DFT results

According to r2SCAN + SOC, Br<sub>4</sub>Ce [No. 13] has a valence spin splitting of 0.00 meV, a valence spin splitting coefficient α of 0.00 eV Å, a conduction spin splitting of 0.00 meV and a conduction spin splitting coefficient α of 0.00 eV Å.
According to r2SCAN + SOC, Ca<sub>3</sub>Hf<sub>2</sub>N<sub>6</sub>Zr [No. 12] has a valence spin splitting of 0.00 meV, a valence spin splitting coefficient α of 0.00 eV Å, a conduction spin splitting of 0.00 meV and a conduction spin splitting coefficient α of 0.00 eV Å.
At the r2SCAN + SOC level, Hg<sub>2</sub>Li<sub>3</sub>O<sub>6</sub>Sb [No. 12] shows a valence spin splitting of 0.00 meV, a valence spin splitting coefficient α of 0.00 eV Å, a conduction spin splitting of 0.00 meV and a conduction spin splitting coefficient α of 0.00 eV Å.
According to r2SCAN + SOC, C12H14N2S6 [P-1] has a valence spin splitting of 0.00 meV, a valence spin splitting coefficient α of 0.00 eV Å, a conduction spin splitting of 0.00 meV and a conduction spin splitting coefficient α of 0.00 eV Å.
At the r2SCAN + SOC level, Pb2PoI2 [R-3m] shows a valence spin splitting of 0.00 meV, a valence spin splitting coefficient α of 0.00 eV Å, a conduction spin splitting of 0.00 meV and a conduction spin splitting coefficient α of 0.00 eV Å.
According to r2SCAN + SOC, Bi<sub>2</sub>CdF<sub>12</sub> [No. 2] has a valence spin splitting of 0.00 meV, a valence spin splitting coefficient α of 0.00 eV Å, a conduction spin splitting of 0.00 meV and a conduction spin splitting coefficient α of 0.00 eV Å.
According to r2SCAN + SOC, Rb2CaH4 [I4/mmm] has a valence spin splitting of 0.00 meV, a valence spin splitting coefficient α of 0.00 eV Å, a conduction spin splitting of 0.00 meV and a conduction spin splitting coefficient α of 0.00 eV Å.
At the r2SCAN + SOC level, BaCl<sub>2</sub>H<sub>2</sub>Sr [No. 99] shows a valence spin splitting of 0.00 meV, a valence spin splitting coefficient α of 0.05 eV Å and a conduction spin splitting of 0.00 meV.
According to r2SCAN + SOC, CsH<sub>5</sub>N<sub>2</sub>O<sub>6</sub>S<sub>2</sub> [No. 19] has a valence spin splitting of 0.00 meV and a conduction spin splitting of 0.00 meV.
According to r2SCAN + SOC, As<sub>2</sub>Ba<sub>2</sub>CdF<sub>2</sub>Zn [No. 115] has a valence spin splitting of 0.00 meV, a conduction spin splitting of 0.00 meV and a conduction spin splitting coefficient α of 0.06 eV Å.
According to r2SCAN + SOC, Br<sub>5</sub>Pa [No. 14] has a valence spin splitting of 0.00 meV, a valence spin splitting coefficient α of 0.00 eV Å, a conduction spin splitting of 0.00 meV and a conduction spin splitting coefficient α of 0.00 eV Å.
At the r2SCAN + SOC level, La<sub>2</sub>O<sub>7</sub>Pd<sub>2</sub> [No. 227] shows a valence spin splitting of 0.00 meV, a valence spin splitting coefficient α of 0.00 eV Å, a conduction spin splitting of 0.00 meV and a conduction spin splitting coefficient α of 0.00 eV Å.
According to r2SCAN + SOC, CdF<sub>2</sub>·H<sub>2</sub>O [No. 36] has a valence spin splitting of 1 meV and a conduction spin splitting of 0.00 meV.
At the r2SCAN + SOC level, Cl<sub>5</sub>CuRb<sub>2</sub>Sr [No. 36] shows a valence spin splitting of 12 meV, a valence spin splitting coefficient α of 0.14 eV Å and a conduction spin splitting of 0.00 meV.
According to r2SCAN + SOC, CaO<sub>3</sub>Sr<sub>2</sub> [No. 70] has a valence spin splitting of 0.00 meV, a valence spin splitting coefficient α of 0.00 eV Å, a conduction spin splitting of 0.00 meV and a conduction spin splitting coefficient α of 0.00 eV Å.
According to r2SCAN + SOC, C<sub>14</sub>H<sub>12</sub>N<sub>2</sub>O<sub>5</sub>S [No. 4] has a valence spin splitting of 0.00 meV and a conduction spin splitting of 0.00 meV.
At the r2SCAN + SOC level, LiNb<sub>3</sub>O<sub>10</sub>Sr<sub>2</sub> [No. 5] shows a valence spin splitting of 2 meV, a conduction spin splitting of 0.00 meV and a conduction spin splitting coefficient α of 0.08 eV Å.
At the r2SCAN + SOC level, N<sub>2</sub>Sc<sub>4</sub>Se<sub>3</sub> [No. 12] shows a valence spin splitting of 0.00 meV, a valence spin splitting coefficient α of 0.00 eV Å, a conduction spin splitting of 0.00 meV and a conduction spin splitting coefficient α of 0.00 eV Å.
At the r2SCAN + SOC level, C<sub>20</sub>H<sub>17</sub>ClN<sub>2</sub>O<sub>4</sub> [No. 1] shows a valence spin splitting of 0.00 meV and a conduction spin splitting of 0.00 meV.
At the r2SCAN + SOC level, AuCaLaSe<sub>3</sub> [No. 11] shows a valence spin splitting of 0.00 meV, a valence spin splitting coefficient α of 0.00 eV Å, a conduction spin splitting of 0.00 meV and a conduction spin splitting coefficient α of 0.00 eV Å.
At the r2SCAN + SOC level, S<sub>3</sub>Tl<sub>4</sub> [No. 14] shows a valence spin splitting of 0.00 meV, a valence spin splitting coefficient α of 0.00 eV Å, a conduction spin splitting of 0.00 meV and a conduction spin splitting coefficient α of 0.00 eV Å.
According to r2SCAN + SOC, K<sub>3</sub>O<sub>8</sub>V [No. 121] has a valence spin splitting of 0.00 meV and a conduction spin splitting of 0.00 meV.
At the r2SCAN + SOC level, NiAs-type MgTe [P63/mmc] shows a valence spin splitting of 0.00 meV, a valence spin splitting coefficient α of 0.00 eV Å, a conduction spin splitting of 0.00 meV and a conduction spin splitting coefficient α of 0.00 eV Å.
According to r2SCAN + SOC, Sr2ZnGe2O7 [P-421m] has a valence spin splitting of 1 meV and a conduction spin splitting of 0.00 meV.
According to r2SCAN + SOC, Cs<sub>2</sub>SeSn<sub>2</sub>Te<sub>2</sub> [No. 12] has a valence spin splitting of 0.00 meV, a valence spin splitting coefficient α of 0.00 eV Å, a conduction spin splitting of 0.00 meV and a conduction spin splitting coefficient α of 0.00 eV Å.
According to r2SCAN + SOC, Ca<sub>2</sub>H<sub>5</sub>Ir [No. 107] has a valence spin splitting of 35 meV, a valence spin splitting coefficient α of 0.48 eV Å, a conduction spin splitting of 0.00 meV and a conduction spin splitting coefficient α of 0.13 eV Å.
According to r2SCAN + SOC, Al<sub>2</sub>BaTe<sub>4</sub> [No. 97] has a valence spin splitting of 0.00 meV, a valence spin splitting coefficient α of 0.09 eV Å and a conduction spin splitting of 0.00 meV.
According to r2SCAN + SOC, C<sub>14</sub>H<sub>13</sub>AgBF<sub>4</sub>N<sub>5</sub> [No. 2] has a valence spin splitting of 0.00 meV, a valence spin splitting coefficient α of 0.00 eV Å, a conduction spin splitting of 0.00 meV and a conduction spin splitting coefficient α of 0.00 eV Å.
At the r2SCAN + SOC level, CsAgSiF6 [P312] shows a valence spin splitting of 4 meV and a conduction spin splitting of 0.00 meV.
According to r2SCAN + SOC, KSe<sub>3</sub>Sn [No. 2] has a valence spin splitting of 0.00 meV, a valence spin splitting coefficient α of 0.00 eV Å, a conduction spin splitting of 0.00 meV and a conduction spin splitting coefficient α of 0.00 eV Å.
At the r2SCAN + SOC level, Bi<sub>3</sub>Cl<sub>7</sub>Te [No. 156] shows a valence spin splitting of 190 meV and a conduction spin splitting of 0.00 meV.
According to r2SCAN + SOC, Pt<sub>2</sub>SSe [No. 115] has a valence spin splitting of 0.00 meV, a conduction spin splitting of 0.00 meV and a conduction spin splitting coefficient α of 0.08 eV Å.